DFT results

Ti9Cd3CN2 (P-3m1) by HSE06 → calculated bandgap energy 0.00 eV